Relaxed structures from a DFT study of these cases:
- an O vacancy with added H near the interface of amorphous HfO2 on amorphous SiO2
- an O vacancy near the interface of amorphous HfO2 on amorphous SiO2

They can include metastable forms and reference structures, such as a clean host or a free molecule. Learned potentials proposed many of the starting structures, and made any amorphous part.

A periodic cell (HHf40O149Si35, charge -1), relaxed in r2SCAN:
225
Lattice="11 0 0 0 11 0 0 0 24.3671" pbc="T T T"
O 7.025 3.701 0.066
Si 7.985 2.393 0.201
Hf 8.024 7.388 0.203
Hf 3.331 10.807 0.249
O 1.174 3.316 0.587
O 0.841 8.772 0.677
Hf 4.316 7.624 0.924
O 7.017 1.292 0.954
O 9.29 2.831 1.1
Hf 10.558 4.649 1.21
O 6.226 8.06 1.212
O 1.649 0.319 1.312
O 9.03 8.742 1.454
Hf 7.272 10.133 1.516
Hf 10.827 10.467 1.465
O 8.676 5.875 1.559
O 4 0.952 1.883
O 3.524 9.36 1.868
O 8.995 0.184 2.025
Hf 2.242 2.168 2.086
O 0.61 5.928 2.321
O 4.138 3.432 2.536
O 3.409 6.76 2.493
Hf 5.644 2.009 2.729
O 0.128 1.417 2.931
O 7.362 3.065 3.017
O 5.85 10.848 2.958
O 0.167 9.19 3.074
Hf 9.209 1.931 3.154
O 9.793 4.163 3.263
Hf 7.865 5.035 3.308
Hf 1.583 7.671 3.252
O 7.509 9.139 3.327
O 1.475 3.511 3.404
Hf 9.314 8.308 3.486
Hf 3.735 10.518 3.514
Hf 3.996 5.142 3.704
O 5.951 5.55 3.658
O 2.534 1.068 3.929
O 8.16 0.619 4.397
Hf 0.358 5.039 4.374
O 8.353 6.699 4.426
O 2.741 8.824 4.448
O 10.911 7.153 4.475
O 5.311 1.741 4.645
O 2.174 6.03 4.613
Hf 6.677 10.093 4.894
Hf 1.093 2.024 4.996
O 9.965 2.377 5.2
O 4.693 10.204 5.224
O 3.848 3.916 5.321
O 9.223 9.12 5.376
O 7.613 4.469 5.506
O 6.133 8.178 5.501
O 4.453 6.316 5.62
O 0.241 0.209 5.652
O 1.256 3.91 5.821
Hf 6.527 6.239 5.886
Hf 9.17 0.389 6.123
O 10.154 5.34 6.07
Hf 4.087 8.407 6.136
Hf 9.8 7.334 6.336
Hf 4.409 2.242 6.364
O 2.38 1.656 6.627
Hf 9.071 3.669 6.64
Hf 2.75 5.196 6.608
O 7.284 10.682 6.739
O 8.338 1.887 7.178
O 8.039 6.847 7.179
O 0.471 8.143 7.159
Hf 0.846 10.169 7.193
O 2.783 9.788 7.279
O 4.852 0.605 7.534
O 3.141 7.065 7.506
O 5.888 2.932 7.596
O 9.828 10.361 7.787
O 3.399 3.702 7.943
O 5.042 8.829 7.878
O 0.001 3.058 8.012
O 1.231 5.54 7.952
O 5.829 5.808 8.069
Hf 6.726 1.037 8.248
Hf 1.813 2.259 8.538
O 8.813 4.322 8.542
O 0.926 0.442 8.736
Hf 1.569 7.429 8.821
Hf 3.968 10.366 8.94
O 9.922 6.621 9.094
Hf 10.848 4.674 9.23
Hf 7.867 6.153 9.18
Hf 5.104 4.046 9.263
Hf 4.834 7.389 9.261
O 3.333 1.297 9.536
O 8.42 1.136 9.638
O 3.099 8.536 9.624
O 6.028 10.533 9.611
O 6.839 7.765 9.665
O 0.357 8.93 9.753
Hf 10.077 10.751 9.779
O 3.779 5.79 9.937
O 5.959 2.233 10.05
O 6.857 4.627 10.169
O 1.409 3.524 10.282
O 1.025 6.147 10.399
Hf 8.014 2.942 10.542
O 8.971 9.243 10.645
O 9.873 3.733 10.905
Hf 10.335 7.637 11.002
Hf 6.954 9.426 10.979
O 3.993 3.659 11.057
O 10.8 0.928 11.154
O 5.063 8.285 11.211
O 8.634 6.464 11.258
O 3.908 10.583 11.317
Hf 4.229 1.676 11.401
Hf 2.598 5.109 11.479
Hf 0.296 2.631 11.9
O 7.524 10.923 12.121
H 6.553 6.218 12.227
Si 4.238 9.279 12.215
O 2.393 1.894 12.357
O 7.873 2.492 12.411
O 0.785 7.465 12.383
Si 7.852 6.787 12.735
O 5.504 1.497 12.885
Si 7.092 1.192 13.01
O 1.012 4.384 13.034
O 3.536 5.933 13.016
O 3.027 8.728 13.11
O 9.486 7.715 13.154
O 5.517 9.617 13.209
O 0.347 1.946 13.798
Si 10.997 7.495 13.78
Si 1.865 1.443 13.854
Si 6.542 8.489 13.883
O 1.96 10.872 14.023
O 7.948 5.829 14.06
Si 4.44 6.084 14.342
O 5.511 7.318 14.367
Si 2.172 9.334 14.356
O 7.564 0.924 14.535
O 9.678 4.005 14.49
Si 0.225 4.565 14.49
O 5.124 4.625 14.6
O 0.721 8.68 14.63
O 0.138 6.173 14.681
O 2.828 2.155 14.921
O 7.39 9.293 15.04
Si 8.444 4.811 15.18
Si 7.787 10.773 15.624
O 3.624 6.383 15.74
O 3.1 9.22 15.668
O 7.256 3.869 15.797
O 0.824 3.986 15.887
Si 5.64 3.919 15.97
O 5.018 2.442 16.244
O 9.291 10.887 16.254
Si 3.471 2.001 16.39
O 9.005 5.66 16.448
O 0.369 1.469 16.815
O 6.807 0.086 16.865
O 3.238 0.513 16.941
Si 0.977 2.968 17.135
Si 3.32 9.927 17.09
O 5.037 4.772 17.232
Si 4.35 6.252 17.189
Si 10.088 0.664 17.432
O 2.577 2.906 17.399
O 5.643 7.199 17.423
O 4.779 9.644 17.666
Si 9.036 5.748 18.044
Si 6.172 10.29 18.09
O 9.198 1.786 18.222
O 2.328 9.226 18.161
O 3.282 6.681 18.331
O 0.241 3.417 18.519
O 10.403 6.454 18.532
O 7.063 9.039 18.592
O 10.509 10.619 18.606
O 8.795 4.299 18.701
O 7.876 6.625 18.665
Si 6.571 7.502 18.707
Si 9.743 3.068 19.064
Si 2.671 7.967 19.133
O 6.027 0.3 19.33
Si 10.778 7.195 19.915
O 1.341 7.503 19.86
O 5.874 7.149 20.125
Si 9.965 10.206 20.083
O 9.99 8.594 20.169
O 3.68 8.481 20.307
O 8.467 10.753 20.332
Si 7.042 0.468 20.567
O 9.668 2.846 20.681
O 7.208 2.048 20.788
O 10.483 6.188 21.158
Si 4.721 7.582 21.168
O 10.897 10.891 21.227
Si 8.341 2.829 21.629
O 3.896 6.303 21.72
O 6.343 10.843 21.87
O 7.778 4.3 21.98
O 5.423 8.439 22.367
O 0.961 1.891 22.633
Si 0.405 0.348 22.688
O 5.186 4.257 22.669
Si 10.621 6.628 22.716
O 0.989 7.558 22.712
O 2.564 4.145 22.79
Si 3.855 5.164 22.89
Si 6.153 9.745 23.008
O 1.716 10.315 23.014
O 8.531 2.048 23.057
Si 6.685 4.642 23.142
O 9.378 7.515 23.166
Si 1.938 2.841 23.538
O 6.809 6.166 23.571
Si 1.579 8.719 23.63
O 10.708 5.385 23.76
O 7.51 9.402 23.826
O 10.436 0.046 23.916
O 3.183 8.643 23.879
O 3.081 1.855 24.133
O 5.263 10.389 24.21
O 3.922 5.935 24.301

A periodic cell (HHf40O149Si35, net moment 1 μB), relaxed in r2SCAN:
225
Lattice="11 0 0 0 11 0 0 0 24.3671" pbc="T T T"
O 7.022 3.692 0.059
Hf 8.032 7.367 0.149
Si 7.976 2.377 0.187
Hf 3.31 10.781 0.228
O 1.185 3.28 0.563
O 0.8 8.736 0.578
O 7.006 1.272 0.941
Hf 4.319 7.61 0.897
O 9.29 2.811 1.08
Hf 10.579 4.628 1.163
O 6.233 8.025 1.205
O 1.617 0.286 1.273
O 9.031 8.726 1.409
Hf 10.804 10.402 1.369
O 8.697 5.846 1.504
Hf 7.252 10.104 1.485
O 3.97 0.916 1.874
O 3.452 9.307 1.87
O 9.002 0.157 1.985
Hf 2.211 2.122 2.074
O 0.632 5.89 2.292
O 4.15 3.402 2.519
O 3.425 6.722 2.469
Hf 5.638 1.977 2.701
O 0.148 1.433 2.931
O 5.823 10.814 2.934
O 7.36 3.037 2.984
O 0.187 9.153 3.007
Hf 9.221 1.9 3.114
O 9.801 4.139 3.237
Hf 7.886 4.995 3.232
Hf 1.614 7.649 3.222
O 7.519 9.142 3.303
O 1.51 3.491 3.409
Hf 9.321 8.3 3.424
Hf 3.714 10.479 3.504
O 5.963 5.521 3.647
Hf 3.992 5.104 3.675
O 2.526 1.027 3.926
Hf 0.369 5.008 4.34
O 8.161 0.606 4.371
O 8.339 6.684 4.351
O 10.906 7.124 4.419
O 2.745 8.778 4.461
O 5.333 1.716 4.632
O 2.177 6.002 4.591
Hf 6.662 10.108 4.857
Hf 1.096 1.992 4.994
O 9.972 2.343 5.186
O 4.673 10.197 5.225
O 3.861 3.904 5.319
O 9.25 9.114 5.323
O 7.634 4.445 5.466
O 6.134 8.186 5.464
O 4.461 6.308 5.585
O 0.26 0.181 5.701
Hf 6.525 6.233 5.732
O 1.256 3.892 5.824
O 10.164 5.319 6.046
Hf 9.176 0.36 6.095
Hf 4.108 8.39 6.137
Hf 9.813 7.322 6.236
Hf 4.428 2.221 6.34
O 2.403 1.658 6.619
Hf 9.077 3.635 6.599
Hf 2.741 5.18 6.585
O 7.277 10.665 6.71
O 8.034 6.828 7.084
O 0.447 8.068 7.139
O 8.351 1.855 7.17
O 2.751 9.736 7.344
Hf 0.801 10.11 7.256
O 4.866 0.577 7.531
O 3.138 7.047 7.458
O 5.897 2.912 7.582
O 9.779 10.335 7.789
O 3.408 3.718 7.933
O 5.062 8.776 7.909
O 10.977 3.078 8.009
O 1.244 5.527 8.023
O 5.83 5.809 8.063
Hf 6.737 1.003 8.236
Hf 1.808 2.274 8.501
O 8.771 4.267 8.52
O 0.873 0.488 8.72
Hf 1.649 7.428 8.793
Hf 3.976 10.367 8.943
Hf 7.778 6.082 8.977
Hf 5.098 4.034 9.232
Hf 10.817 4.66 9.241
O 9.794 6.538 9.218
Hf 4.881 7.4 9.349
O 3.329 1.325 9.482
O 0.403 8.961 9.605
O 6.029 10.501 9.637
O 8.413 1.129 9.655
O 3.158 8.501 9.671
Hf 10.059 10.806 9.769
O 3.794 5.8 9.92
O 6.904 7.625 9.866
O 5.967 2.24 10.031
O 6.845 4.669 10.194
O 1.385 3.555 10.274
Hf 7.982 2.962 10.531
O 1.063 6.278 10.492
O 9.034 9.27 10.723
O 9.851 3.731 10.896
Hf 10.39 7.684 10.894
O 3.979 3.652 11.009
Hf 6.991 9.414 11.03
O 10.807 0.923 11.167
O 3.776 10.608 11.231
O 5.068 8.378 11.327
Hf 4.185 1.683 11.378
Hf 2.598 5.087 11.455
O 8.995 6.509 11.835
Hf 0.274 2.64 11.897
Si 4.064 9.348 12.2
O 7.37 10.936 12.204
O 2.367 1.887 12.345
O 7.867 2.506 12.402
O 0.324 7.835 12.59
O 5.448 1.618 12.873
H 7.409 7.954 12.942
Si 7.018 1.272 13.034
O 1.061 4.361 12.999
O 3.545 5.92 12.977
O 2.829 8.685 13.009
Si 8.422 6.855 13.287
O 5.005 9.881 13.451
Si 1.839 1.43 13.845
O 0.326 1.957 13.793
Si 6.184 8.834 13.868
O 1.915 10.857 14.012
O 7.705 5.666 14.085
Si 0.046 7.555 14.144
O 5.508 7.38 14.15
Si 4.464 6.114 14.289
O 9.428 7.634 14.297
O 9.715 4.139 14.383
Si 2.234 9.345 14.387
Si 0.312 4.546 14.48
O 7.48 1.043 14.567
O 5.17 4.669 14.577
O 0.503 6.131 14.719
O 2.805 2.133 14.91
O 0.881 8.67 14.945
O 7.167 9.441 15.013
Si 8.423 4.721 15.193
O 3.307 9.275 15.587
Si 7.691 10.877 15.643
O 3.686 6.441 15.691
O 7.261 3.763 15.808
O 0.782 3.88 15.877
Si 5.64 3.911 15.942
O 4.995 2.448 16.198
O 9.217 10.907 16.218
Si 3.463 1.985 16.375
O 9.013 5.586 16.424
O 0.357 1.395 16.834
O 6.764 0.178 16.922
O 3.271 0.501 16.94
Si 0.964 2.897 17.145
Si 3.382 9.916 17.06
O 5.05 4.778 17.196
Si 4.384 6.266 17.151
Si 10.045 0.62 17.424
O 2.566 2.872 17.394
O 5.678 7.213 17.361
O 4.803 9.63 17.72
Si 9.032 5.709 18.027
O 2.34 9.182 18.055
Si 6.189 10.299 18.125
O 9.185 1.753 18.232
O 3.311 6.668 18.291
O 0.237 3.371 18.519
O 10.394 6.432 18.49
O 7.129 9.044 18.522
O 7.866 6.591 18.624
O 10.418 10.535 18.571
O 8.795 4.268 18.698
Si 6.596 7.519 18.655
Si 9.74 3.035 19.068
Si 2.669 7.953 19.072
O 6.013 0.242 19.406
O 1.33 7.496 19.782
Si 10.775 7.165 19.877
O 5.876 7.199 20.068
Si 9.933 10.157 20.077
O 9.971 8.546 20.177
O 3.649 8.472 20.269
O 8.446 10.702 20.399
Si 7.038 0.456 20.623
O 9.679 2.828 20.686
O 7.221 2.042 20.772
O 10.505 6.14 21.112
Si 4.713 7.589 21.118
O 10.914 10.872 21.162
Si 8.348 2.818 21.624
O 3.922 6.29 21.679
O 7.791 4.291 21.976
O 6.324 10.906 21.953
O 5.409 8.457 22.317
Si 0.415 0.332 22.625
O 0.972 1.875 22.593
O 5.19 4.237 22.648
O 1.015 7.525 22.634
Si 10.649 6.59 22.665
O 2.577 4.126 22.771
Si 3.864 5.155 22.854
O 8.522 2.03 23.048
Si 6.136 9.732 23.012
O 1.723 10.297 22.961
Si 6.684 4.626 23.125
O 9.402 7.466 23.131
Si 1.953 2.815 23.506
O 6.797 6.155 23.543
Si 1.583 8.696 23.556
O 10.752 5.354 23.719
O 10.431 0.027 23.842
O 7.507 9.367 23.798
O 3.179 8.633 23.852
O 3.086 1.813 24.096
O 3.925 5.936 24.262
O 5.264 10.311 24.269

A periodic cell (HHf40O149Si35, net moment 1 μB), relaxed in r2SCAN:
225
Lattice="11 0 0 0 11 0 0 0 24.3671" pbc="T T T"
O 7.038 3.731 0.06
Si 7.98 2.402 0.181
Hf 8.047 7.372 0.153
Hf 3.337 10.79 0.208
O 1.225 3.285 0.554
O 0.843 8.762 0.6
O 7.003 1.293 0.912
Hf 4.343 7.622 0.902
O 9.303 2.829 1.061
Hf 10.606 4.623 1.151
O 6.258 8.016 1.211
O 1.671 0.299 1.251
O 9.05 8.745 1.381
Hf 10.837 10.459 1.402
O 8.726 5.859 1.49
Hf 7.266 10.116 1.462
O 9 0.18 1.948
O 4.002 0.923 1.851
O 3.463 9.308 1.861
Hf 2.25 2.133 2.061
O 0.665 5.889 2.266
O 4.154 3.405 2.514
O 3.452 6.734 2.472
Hf 5.655 1.984 2.692
O 0.158 1.392 2.852
O 5.842 10.82 2.917
O 7.378 3.041 2.958
O 0.192 9.176 3
Hf 9.238 1.908 3.086
O 9.822 4.146 3.214
Hf 7.906 4.996 3.216
Hf 1.624 7.67 3.185
O 7.539 9.147 3.268
O 1.508 3.476 3.397
Hf 9.332 8.295 3.375
Hf 3.732 10.482 3.486
O 5.98 5.51 3.646
Hf 4.003 5.114 3.681
O 2.552 1.04 3.904
O 8.179 0.613 4.324
Hf 0.398 5.019 4.315
O 8.359 6.688 4.32
O 10.926 7.136 4.375
O 2.729 8.798 4.439
O 5.346 1.722 4.617
O 2.192 6.012 4.584
Hf 6.677 10.094 4.828
Hf 1.132 1.998 4.985
O 10.024 2.332 5.129
O 4.69 10.171 5.194
O 3.835 3.902 5.311
O 9.264 9.123 5.27
O 7.68 4.441 5.428
O 6.151 8.161 5.402
O 0.307 0.164 5.625
O 4.472 6.288 5.578
Hf 6.541 6.228 5.708
O 1.253 3.898 5.818
Hf 9.221 0.34 6.024
O 10.198 5.342 6.005
Hf 4.101 8.36 6.105
Hf 9.832 7.342 6.183
Hf 4.438 2.223 6.327
Hf 9.138 3.641 6.543
O 2.41 1.647 6.612
Hf 2.735 5.163 6.603
O 7.314 10.674 6.651
O 8.075 6.812 7.048
O 8.412 1.857 7.083
O 0.445 8.054 7.148
Hf 0.87 10.092 7.173
O 2.797 9.682 7.324
O 4.886 0.607 7.478
O 3.143 7.021 7.467
O 5.911 2.954 7.556
O 9.83 10.309 7.703
O 5.115 8.732 7.81
O 0.042 3.038 8.032
O 3.405 3.686 7.952
O 1.226 5.524 8.046
O 5.828 5.755 8.029
Hf 6.777 1.069 8.119
Hf 1.855 2.208 8.523
O 8.831 4.244 8.452
O 0.897 0.434 8.656
Hf 1.66 7.423 8.833
Hf 7.763 5.99 8.902
Hf 4.139 10.253 8.93
Hf 5.105 4.027 9.244
Hf 10.833 4.62 9.262
Hf 4.903 7.401 9.323
O 9.726 6.448 9.393
O 6.224 10.599 9.443
O 3.329 1.201 9.541
O 8.466 1.174 9.58
O 0.391 8.92 9.638
O 6.946 7.579 9.745
O 3.177 8.468 9.696
Hf 10.084 10.82 9.666
O 5.964 2.221 10.026
O 3.805 5.774 9.951
O 6.884 4.619 10.19
O 1.395 3.527 10.3
O 1.054 6.271 10.524
O 9.001 9.312 10.531
Hf 7.971 2.87 10.581
Hf 6.955 9.368 10.746
O 9.825 3.696 10.925
Hf 10.306 7.727 10.891
O 3.992 3.615 11.026
O 10.849 0.888 11.107
O 4.131 10.5 11.285
Hf 4.21 1.633 11.366
Hf 2.593 5.059 11.429
O 5.267 8.184 11.518
Hf 0.271 2.587 11.888
O 8.679 6.982 12.003
O 2.385 1.823 12.335
Si 4.29 9.237 12.279
O 7.283 10.6 12.265
O 7.911 2.186 12.389
O 0.248 7.906 12.6
O 5.465 1.469 12.877
Si 6.999 0.994 13.032
O 1 4.337 12.981
O 3.455 5.872 13.039
O 2.951 8.689 13.016
H 7.201 8.2 13.403
Si 8.345 7.138 13.533
O 5.201 9.696 13.601
Si 1.857 1.407 13.839
O 0.33 1.89 13.777
O 1.974 10.838 14.054
Si 0.019 7.638 14.155
O 9.607 4.109 14.281
O 7.721 5.882 14.297
Si 0.206 4.55 14.412
Si 4.273 5.962 14.407
O 9.42 7.922 14.44
Si 6.047 8.64 14.43
Si 2.325 9.327 14.381
O 5.357 7.215 14.494
O 7.41 0.802 14.595
O 5.045 4.551 14.634
O 0.295 6.143 14.643
O 2.804 2.163 14.893
O 1.004 8.613 14.96
Si 8.41 4.709 15.21
O 7.028 9.321 15.498
O 3.412 9.264 15.583
O 7.209 3.77 15.787
O 0.705 3.902 15.806
O 3.429 6.234 15.78
Si 7.666 10.838 15.833
Si 5.591 3.87 16.008
O 4.933 2.418 16.323
O 9.22 10.9 16.296
Si 3.371 1.989 16.392
O 9.174 5.364 16.467
O 3.042 0.502 16.905
O 0.296 1.465 16.861
O 6.862 0.309 17.143
Si 0.883 2.98 17.115
Si 3.347 9.939 17.052
O 5.069 4.81 17.245
Si 4.178 6.179 17.229
O 2.486 2.935 17.371
Si 10.014 0.683 17.487
O 5.274 7.356 17.454
O 4.773 9.87 17.719
Si 8.931 5.726 18.015
O 2.359 9.073 17.983
O 7.598 6.569 18.135
O 9.148 1.844 18.252
Si 6.159 10.391 18.254
O 3.073 6.467 18.377
O 0.147 3.519 18.463
O 10.178 6.591 18.54
Si 6.424 7.52 18.591
O 6.988 9.039 18.593
O 10.392 10.613 18.642
O 8.701 4.374 18.858
Si 9.692 3.131 19.091
Si 2.596 7.879 19.063
O 5.934 0.271 19.564
O 1.214 7.623 19.79
Si 10.669 7.254 19.922
O 5.904 7.082 20.063
Si 9.887 10.228 20.139
O 3.671 8.391 20.175
O 9.863 8.619 20.262
O 8.401 10.786 20.43
Si 7.011 0.55 20.718
O 9.701 2.869 20.701
O 7.217 2.136 20.788
O 10.482 6.178 21.12
Si 4.737 7.568 21.086
O 10.893 10.916 21.202
Si 8.371 2.882 21.639
O 3.93 6.315 21.707
O 7.832 4.357 21.999
O 6.349 0.033 22.084
O 5.434 8.54 22.199
O 0.998 1.892 22.591
O 5.214 4.257 22.637
Si 0.433 0.355 22.653
Si 10.669 6.594 22.68
O 1.035 7.526 22.652
O 2.601 4.14 22.762
Si 3.885 5.166 22.868
O 8.535 2.065 23.043
Si 6.154 9.748 23.012
O 1.734 10.302 22.957
Si 6.698 4.667 23.129
O 9.429 7.47 23.153
Si 1.989 2.824 23.496
O 6.778 6.202 23.529
Si 1.605 8.702 23.569
O 10.776 5.338 23.701
O 3.209 8.634 23.832
O 7.525 9.352 23.772
O 10.454 0.062 23.871
O 3.131 1.817 24.058
O 3.944 5.933 24.28
O 5.29 10.255 24.305

A periodic cell (HHf40O149Si35, net moment 1 μB), relaxed in r2SCAN:
225
Lattice="11 0 0 0 11 0 0 0 24.3671" pbc="T T T"
O 3.879 5.869 0
O 7.039 3.622 0.112
Si 8.047 2.332 0.183
Hf 7.995 7.355 0.155
Hf 3.233 10.736 0.303
O 0.795 8.591 0.508
O 1.126 3.283 0.578
O 7.11 1.178 0.922
Hf 4.305 7.579 0.951
O 9.347 2.787 1.079
Hf 10.58 4.683 1.127
O 6.219 8.056 1.273
Hf 10.791 10.191 1.255
O 1.486 0.265 1.374
O 8.689 5.747 1.354
O 9.033 8.662 1.467
Hf 7.352 10.079 1.561
O 3.937 0.851 1.912
O 3.406 9.277 1.901
O 9.18 0.161 2.052
Hf 2.251 2.189 2.109
O 0.535 5.993 2.316
O 4.277 3.289 2.413
O 3.394 6.716 2.519
Hf 5.704 1.891 2.665
O 5.838 10.762 2.907
O 7.438 2.916 2.957
O 0.216 9.098 3.023
O 0.338 1.852 3.142
Hf 7.826 4.914 3.052
Hf 9.32 1.918 3.154
O 1.95 3.912 3.19
O 9.815 4.159 3.224
Hf 1.641 7.632 3.316
O 7.647 9.238 3.412
O 5.907 5.428 3.463
Hf 3.68 10.481 3.547
Hf 3.833 4.939 3.558
Hf 9.385 8.275 3.578
O 2.588 1.111 3.998
O 8.245 6.633 4.105
Hf 0.377 5.019 4.322
O 8.256 0.602 4.422
O 2.757 8.812 4.516
O 5.455 1.666 4.629
O 10.905 7.08 4.569
O 2.182 6.046 4.676
Hf 6.659 10.216 4.879
Hf 1.1 1.917 5.136
O 9.968 2.33 5.269
O 3.953 3.914 5.314
O 7.568 4.409 5.318
O 4.664 10.255 5.251
Hf 6.563 6.301 5.419
O 6.152 8.273 5.394
O 9.325 8.958 5.512
O 4.54 6.34 5.601
O 1.317 3.852 5.706
O 0.31 0.143 5.813
O 10.152 5.24 6.073
Hf 9.225 0.349 6.18
Hf 4.164 8.416 6.168
Hf 4.504 2.216 6.316
Hf 8.932 3.657 6.529
Hf 9.889 7.224 6.52
Hf 2.826 5.207 6.564
O 2.507 1.67 6.682
O 7.323 10.66 6.742
O 7.908 6.649 7.005
O 8.405 1.839 7.244
O 0.621 8.019 7.191
O 2.84 9.811 7.33
Hf 0.87 10.03 7.379
O 4.944 0.61 7.55
O 3.241 7.042 7.503
O 5.989 2.913 7.581
O 3.479 3.74 7.948
O 5.119 8.791 7.934
O 9.831 10.341 7.875
O 0.083 3.014 8.012
O 1.307 5.49 7.959
Hf 6.802 0.989 8.279
O 5.715 5.78 8.379
O 8.804 4.272 8.486
Hf 1.888 2.273 8.555
O 0.981 0.458 8.82
O 9.807 6.656 8.831
Hf 1.793 7.33 8.901
Hf 7.749 6.054 9.001
Hf 4.03 10.419 8.962
Hf 10.832 4.635 9.138
Hf 5.171 3.953 9.216
Hf 4.885 7.448 9.39
O 3.434 1.369 9.546
O 0.468 8.92 9.583
O 6.1 10.482 9.646
O 8.471 1.096 9.718
O 3.193 8.654 9.674
O 6.921 7.671 9.83
Hf 10.125 10.833 9.836
O 3.434 6.115 10.006
O 6.025 2.201 10.068
O 6.922 4.595 10.239
O 1.426 3.557 10.289
O 0.872 6.154 10.41
Hf 8.04 2.921 10.601
Hf 10.347 7.648 10.716
O 9.056 9.285 10.73
O 9.891 3.715 10.849
O 4.032 3.774 10.981
Hf 7.015 9.407 11.048
O 10.85 0.94 11.255
Hf 4.223 1.766 11.444
O 8.916 6.326 11.403
O 5.106 8.427 11.407
O 3.911 10.698 11.353
Hf 2.557 5.122 11.491
Hf 0.304 2.692 11.91
Si 4.115 9.403 12.299
O 7.301 10.903 12.275
O 2.405 2.005 12.383
H 7.078 7.464 12.439
O 0.348 7.671 12.385
O 7.944 2.446 12.468
Si 8.247 6.667 12.843
O 5.481 1.693 12.942
O 1.012 4.455 13.03
O 3.543 5.952 13.023
O 2.786 8.767 12.975
Si 7.029 1.26 13.105
O 5.02 9.823 13.62
O 0.353 2.047 13.823
O 7.725 5.487 13.799
O 9.215 7.628 13.758
Si 1.861 1.523 13.877
Si 10.854 7.577 13.902
O 1.937 10.948 14.005
Si 6.212 8.803 14.071
O 5.552 7.329 14.326
Si 2.068 9.394 14.311
Si 4.439 6.099 14.355
O 9.713 4.091 14.488
Si 0.268 4.628 14.513
O 7.455 1.015 14.642
O 5.118 4.638 14.617
O 0.601 8.8 14.649
O 0.26 6.239 14.695
O 2.833 2.222 14.936
Si 8.368 4.755 15.106
O 7.186 9.433 15.217
O 3.018 9.21 15.598
O 3.629 6.402 15.746
Si 7.77 10.89 15.735
O 7.242 3.795 15.782
O 0.848 4.044 15.91
Si 5.626 3.894 15.975
O 9.339 10.96 16.164
O 5.009 2.419 16.266
O 8.82 5.79 16.282
Si 3.453 2.003 16.409
O 0.396 1.522 16.804
O 3.144 0.511 16.904
Si 3.345 9.927 16.998
O 7.004 0.219 17.108
Si 0.997 3.015 17.155
O 5.055 4.771 17.232
Si 4.308 6.221 17.213
Si 10.114 0.701 17.391
O 2.595 2.933 17.423
O 4.884 9.765 17.381
O 5.528 7.241 17.49
Si 8.962 5.803 17.894
O 2.47 9.188 18.132
Si 6.168 10.326 18.137
O 9.231 1.81 18.198
O 3.202 6.571 18.343
O 10.328 6.516 18.383
O 0.254 3.465 18.529
O 8.799 4.319 18.486
O 10.491 10.605 18.529
O 7.808 6.617 18.602
Si 6.505 7.485 18.749
O 6.962 9.03 18.684
Si 9.73 3.127 19.004
Si 2.657 7.91 19.11
O 5.9 0.252 19.425
O 1.253 7.557 19.748
Si 10.696 7.216 19.799
Si 9.924 10.212 20.003
O 9.892 8.6 20.087
O 5.861 7.05 20.167
O 3.655 8.373 20.314
O 8.442 10.805 20.261
Si 7.005 0.472 20.585
O 9.598 2.958 20.621
O 7.168 2.059 20.781
O 10.406 6.189 21.032
O 10.906 10.865 21.127
Si 4.709 7.512 21.201
Si 8.306 2.854 21.604
O 3.898 6.243 21.793
O 6.402 10.852 21.932
O 7.722 4.302 22.019
O 5.428 8.423 22.349
O 0.976 7.524 22.526
Si 0.394 0.279 22.605
O 0.942 1.823 22.621
Si 10.603 6.594 22.599
O 2.545 4.074 22.812
O 5.15 4.17 22.761
O 8.561 2.053 23.017
Si 3.828 5.096 22.953
Si 6.108 9.739 23.028
O 1.708 10.251 22.969
O 9.351 7.447 23.119
Si 6.645 4.583 23.208
Si 1.599 8.621 23.497
Si 1.891 2.78 23.551
O 6.718 6.114 23.642
O 10.77 5.365 23.653
O 10.376 10.916 23.778
O 3.174 8.555 23.862
O 7.458 9.378 23.87
O 3 1.792 24.21
O 5.139 10.365 24.168
